Simulation summary

| formula | symmetry | system | theory | remark | result |
|---|---|---|---|---|---|
| Rb4KH5 | R-3m | - | DFT (LDA) | without LO-TO splitting | highest zone-center phonon 749 cm-1 |
| trigonal MgCd₃S₃Se | P3m1 | biaxial ε_∥ = -2.4%, (0001) plane | DFT-PBEsol | doubtful | mean electronic relative permittivity 5.962; long-wavelength refractive index (mean over directions) 2.442 |